Q: What does DFT-HSE06 give for a sheet of BiSbSTe2?
A: The ionization potential is 5.52 eV.